Computed values

formula; space group; case; measured; method; remark; result
YZnAl2; Cmcm; -; -; DFT (r2SCAN); -; average Bader charge of Zn -1.88 e
Ag2Br8IrK; P-1; -; -; r2SCAN+rVV10; -; "V_zz at the Ir nucleus -12.0 ×10²¹ V/m²; η of the EFG at Ir 0.38; absolute value of the nuclear quadrupole coupling constant of iridium 237 MHz; highest-frequency Ir NQR line 121 MHz"
V4MnAl; C2/m; -; -; r2SCAN + SOC; -; "magnetocrystalline anisotropy K 0.049 MJ/m³; anisotropy energy E_ani 0.0049 meV per magnetic atom"
Sc7BCl12; R3; -; -; r2SCAN shifted to the HSE06 gap; -; α_direct at λ = 589 nm 9.7 per μm
FeCo3; Immm; -; -; r2SCAN + SOC; -; "orbital contribution to the Fe magnetic moment with spins oriented along the a axis 0.054 μ_B; μ_orb of Fe (spins ∥ b) 0.053 μ_B"
tetragonal MgF2 (110) with a tetragonal BiOBr (001) overlayer; -; -; -; r2SCAN+rVV10 with HSE06 band edges; this method missed its lab check; conduction band step from the substrate to the film -3.61 eV
WO3; Pbcm; -; -; r2SCAN + SOC; -; Seebeck tensor component S_aa at 900 K without doping 83 μV K⁻¹
Ca2O6SbSc; P2_1/c; scandium vacancy defect (VSc), in the growth limit that most favours this defect; -; r2SCAN with HSE06 band edges; further charges may be stable; E_form at the VBM (q = +3) 2.42 eV
CaLa2Ni3Pt6; R-3m; -; -; DFT (r2SCAN); -; "V_zz at the Pt nucleus -26.6 ×10²¹ V/m²; η of the EFG at Pt 0.20"
Zr6O11; Pmm2; -; -; r2SCAN + SOC; The undoped crystal's own electrons and holes change the coefficient by 10 μV/K or more up to 10¹⁸ per cm³ at 600 K and up to 10¹⁹ at 900 K, and the second set's often at heavier doping and lower temperature too. Those values hang on the gap, and on giving electrons and holes the same relaxation time. r2SCAN usually makes a gap too narrow. HSE06 gives these bands a gap of 1.15 eV; "a-axis electrical conductivity per relaxation time σ/τ of the undoped material at 300 K 1.4e-05 ×10¹⁸ per Ω m s; intrinsic σ/τ along b at 300 K 8.5e-06 ×10¹⁸ per Ω m s"
Ca2LaPd; Cmcm; -; -; DFT (r2SCAN); -; "absolute value of the nuclear quadrupole coupling constant of lanthanum 6.04 MHz; highest-frequency La NQR line 1.29 MHz; V_zz at the Pd nucleus -13.1 ×10²¹ V/m²; η of the EFG at Pd 0.47; absolute value of the nuclear quadrupole coupling constant of palladium 209 MHz; highest-frequency Pd NQR line 60.2 MHz"
K3AgTe4; Immm; -; -; r2SCAN+rVV10; -; daylight transmittance of a 10 nm film 74 %
Al6Au3La2; P-62m; 197Au Mössbauer parameters; -; DFT (r2SCAN); -; "gold quadrupole splitting Δ -0.56 mm/s; V_zz at the Au nucleus -5.26 ×10²¹ V/m²; η of the EFG at Au 0.03"
I-42d MgGeAs2(001) on F-43m CdS(100); -; -; -; r2SCAN+rVV10 with dielectric-dependent hybrid r2SCAN band edges; not checked against measurements; conduction band step from the substrate to the film 0.23 eV
monolayer BiOI on Tl(0001); -; -; -; r2SCAN+rVV10 with HSE06 band edges; this method failed a lab check: a barrier's change between two contacts, against spectra; electron barrier height -0.66 eV
ZrCl3; P63/mcm; -; ZrCl3 (phase not stated): formation enthalpy -171 kcal/mol (298 K); MS2; -; ΔE_f -1.90 eV/atom
LiZn(CO3)(OH); Pmn2_1; evaluated at temperature T = 300 K; -; DFT (r2SCAN); -; "phononic part of the thermal conductivity for heat flow along the crystallographic a axis 9.8 W/m·K; lattice thermal conductivity along [010] 5.7 W/m·K; phonon thermal conductivity parallel to c 4.5 W/m·K"
Ba3O9Sb2Sr; P-1; free holes; -; HSE06 + SOC; The holes are so heavy that they may hop rather than move in bands, which the calculation assumes; "maximum S²σ/τ at 600 K 6.7 ×10¹⁰ W/(m K² s); maximum S²σ/τ at 900 K 7.6 ×10¹⁰ W/(m K² s)"
GaIrLa3; P-1; 193Ir Mössbauer parameters; -; DFT (r2SCAN); -; "iridium quadrupole splitting Δ -4.83 mm/s; V_zz at the Ir nucleus -29.9 ×10²¹ V/m²; η of the EFG at Ir 0.55"
rhombohedral RbDyS2 (10-14) with a cubic PbSe (110) overlayer; -; -; -; r2SCAN+rVV10 with HSE06 band edges; "4f levels left out; this method missed its lab check"; conduction band step from the substrate to the film -1.79 eV
CaSnSr; Pnma; nitrogen incorporated on the tin sublattice (NSn); -; hybrid DFT (HSE06); -; "(+1/0) defect level above the top of the valence band 0.40 eV; (+1/0) defect level below the bottom of the conduction band 0.27 eV"
Ag2Au; Immm; 197Au Mössbauer spectrum; -; DFT (r2SCAN); -; "gold quadrupole splitting Δ -0.72 mm/s; V_zz at the Au nucleus -6.63 ×10²¹ V/m²; η of the EFG at Au 0.38"
HgCdTeSe; R3m; Hg vacancy; -; hybrid DFT (HSE06); -; "(0/−2) defect level above the top of the valence band 0.22 eV; (0/−2) defect level below the bottom of the conduction band 0.18 eV"
Zr2MnAl; P4/mmm; -; -; DFT (r2SCAN); -; "antiferromagnetic-to-paramagnetic transition temperature 852 K; magnetic transition temperature (MFA) 1040 K; Weiss temperature 793 K; magnon energy bandwidth 235 meV; highest magnon speed 32 km/s"
IrLi3O6Sr2; P-1; -; -; r2SCAN shifted to the HSE06 gap; -; refractive index at 589 nm 1.45
Au2NiSn4; R-3m; 197Au Mössbauer parameters; -; DFT (r2SCAN); -; "gold quadrupole splitting Δ -0.86 mm/s; V_zz at the Au nucleus -8.07 ×10²¹ V/m²; η of the EFG at Au 0.03"
interface between Ca (111) and KCl (001); -; -; -; r2SCAN+rVV10; -; interfacial distance 3.36 Å
FeGa2Ta6; P-62m; -; -; DFT (r2SCAN); -; average iron spin moment with its induced spin polarisation included 0.36 μ_B
NbO(PO4) (niobyl phosphate); Pna2_1; evaluated at temperature T = 300 K; -; DFT (r2SCAN); -; specific-heat-weighted anharmonic phonon linewidth in percent of frequency 5.8
Ca2CuP3Zn2; P6_3/mmc; chromium incorporated on the zinc sublattice (CrZn); -; hybrid DFT (HSE06); further charges may be stable; "(0/−1) defect level above the top of the valence band 0.01 eV; (0/−1) defect level below the bottom of the conduction band 0.87 eV"
CaPdAgAu; I-4m2; 197Au Mössbauer spectrum; -; DFT (r2SCAN); -; "gold quadrupole splitting Δ 2.00 mm/s; V_zz at the Au nucleus 18.9 ×10²¹ V/m²; η of the EFG at Au 0.00"
eldfellite (sodium iron(III) sulfate); -; evaluated at temperature T = 300 K; -; r2SCAN+U; -; wavenumber below which vibrational modes carry 90% of the heat current 264 cm⁻¹